MgTiTeO6 [P312] by HSEsol (remark: doubtful) => hole conductivity effective mass (directional harmonic mean) 2.315 m0
BeMg3SeTeS2 [Cm, monoclinic] by DFT (PBEsol) => static εr 7.8
Co3PdGeSi3 [R3] by PET-OMat-S (machine-learned potential) => ΔHf -0.41 eV per atom
NbV2C [Cmcm, orthorhombic] by DFT (r2SCAN) => N(E) within ~0.2 eV of EF 0.451 states/eV per atom